SrIn [R-3m], initial structure: CuPt type by LDA (remark: doubtful: it includes the strain energy of another functional's geometry) -> structural energy difference relative to the R-3m form 136.5 meV/atom
HfSTe [P2_1/m] by r²SCAN (remark: doubtful: it includes the strain energy of another functional's geometry) -> structural energy difference relative to the R-3m form -16.01 meV/atom
Ba2Rh2Zn [C2/c] by r²SCAN (remark: doubtful) -> structural energy difference relative to the R-3m form 24.24 meV/atom
ZrTe2 [P63/mmc] by rev-vdW-DF2 -> structural energy difference relative to the R-3m form 94.83 meV/atom
NiTe2 [Cmcm] by HSE12s (remark: doubtful: it includes the strain energy of another functional's geometry) -> structural energy difference relative to the R-3m form 29.19 meV/atom
SrAg3 [Pnma] by MACE-MPA-0 (machine-learned potential) -> structural energy difference relative to the R-3m form -23.27 meV/atom
Ba2AuN [R3m] by RPA@r2SCAN -> structural energy difference relative to the R-3m form 0.95 meV/atom
AgBiTe2 [R-3m], initial space group P-3m1 by r²SCAN (remark: doubtful) -> structural energy difference relative to the R-3m form -4.57 meV/atom
α-Hf by RPA@r2SCAN -> structural energy difference relative to the R-3m form -34.54 meV/atom
SnSb3 [Pmm2] by WC (remark: doubtful: it includes the strain energy of another functional's geometry) -> structural energy difference relative to the R-3m form 14.66 meV/atom
CrFe3 [P4/mmm] by MEAM (force field) -> structural energy difference relative to the R-3m form -5.70 meV/atom
PbMoF6 [P312] by PBEsol+SOC (remark: doubtful: it includes the strain energy of another functional's geometry) -> structural energy difference relative to the R-3m form -20.99 meV/atom
Na5InF8 [I-4] by PBEsol -> structural energy difference relative to the R-3m form 21.93 meV/atom
spinel MgIn2Se4 by r2SCAN+D3(BJ) -> structural energy difference relative to the R-3m form 9.78 meV/atom
P [R-3m], started as C2/m by PBEsol+D3(BJ) (remark: doubtful: it includes the strain energy of another functional's geometry) -> structural energy difference relative to the R-3m form 0.03 meV/atom
CsVCl6 [C2/m] by rev-vdW-DF2 (remark: doubtful: it includes the strain energy of another functional's geometry) -> structural energy difference relative to the R-3m form 12.92 meV/atom
Au2Cu3 [Fdd2] by EAM (force field) -> structural energy difference relative to the R-3m form -23.70 meV/atom
VO [R-3m], initial space group C2/m by WC (remark: doubtful: it includes the strain energy of another functional's geometry) -> structural energy difference relative to the R-3m form 0.69 meV/atom
pyrite-type MnTe2 by LDA (VWN) (remark: doubtful: it includes the strain energy of another functional's geometry) -> structural energy difference relative to the R-3m form 244.8 meV/atom
Hf4Mo [C2/m] by rev-vdW-DF2 (remark: doubtful: it includes the strain energy of another functional's geometry) -> structural energy difference relative to the R-3m form 15.03 meV/atom
MgCdCl2 [P63/mmc] by r2SCAN+rVV10 -> structural energy difference relative to the R-3m form 0.03 meV/atom
BS [P6_3/mmc] by HSE06 (remark: doubtful: it includes the strain energy of another functional's geometry) -> structural energy difference relative to the R-3m form 1494 meV/atom
BSe [F-43m] by HSE06 (remark: doubtful: it includes the strain energy of another functional's geometry) -> structural energy difference relative to the R-3m form 1256 meV/atom